Computed values

| compound | case | functional | remark | apparent activation barrier, referenced to the gas-phase reactant [eV] |
|---|---|---|---|---|
| CH3OH* → CH2OH* + H* on Mo(110) precovered with 1.7 C6H6/nm² | in-plane cell area 1.75 nm² | optB88-vdW//rev-vdW-DF2 | the same calculation in rev-vdW-DF2 missed its lab check on clean surfaces' barriers; any barrier to entering the layer is left out | -0.05 |
| reaction Ru(CH2CHCHCH2)(PhEt)* → Ru(CH2CHCHCH2)* + PhEt* on Ru(10-15) precovered with 11.8 H per nm² | 1.69 nm² cell, PhEt: ethylbenzene | r2SCAN+rVV10//rev-vdW-DF2 | the same calculation in rev-vdW-DF2 missed its lab check on clean surfaces' barriers | -3.31 |
| the reaction Ir(Me-amd)(CO)2* → Ir(CO)2* + Me-amd* on Ir(111) precovered with 7.4 Si per nm² | 1.61 nm² cell, Me-amd: N,N'-dimethylacetamidinate | optB88-vdW//rev-vdW-DF2 | the same calculation in rev-vdW-DF2 missed its lab check on clean surfaces' barriers; the barrier may be far too high, as the path may not begin at the reactant's lowest pose; the path may rise further; only an estimate, as no saddle converged | -1.69 |